H3AlO3 (P2_12_12_1), -1% equibiaxial strain in (001) by DFT (PBE) => longest H–neighbour distance in the first coordination sphere 1.004 Å, strain perpendicular to the (001) plane 0.186 %
molybdenum rhenium selenide MoReSe4, isolated sheet, +2.25% uniaxial strain along the shortest lattice vector, other dimensions fixed by optB88-vdW => WF 4.52 eV
tin zinc oxide SnZnO2 (Pmma) by rev-vdW-DF2 => formation energy per atom -1.27 eV atom⁻¹
rhombohedral GaLaO3 (R-3c) by DFT (PBEsol) => electron effective mass 0.50 m_e
V-Pb compound VPb3 (Pm-3n) by PW91 => net magnetic moment μ 0.84 μ_B/atom
Au-Ag-In compound AuAg3In (R3m), -3% equibiaxial strain in (0001) by DFT (LDA) => electronic DOS in a window of about ±0.2 eV centered on the Fermi energy 0.263 states/eV per atom
SnGe7 (R3m), +3% biaxial strain in the (0001) plane by DFT (PBE) => average volume per atom 27.4 A^3/atom
VSiC2 (P-4m2) by rVV10 (remark: doubtful: it includes the strain energy of another functional's geometry) => formation energy per atom 0.14 eV atom⁻¹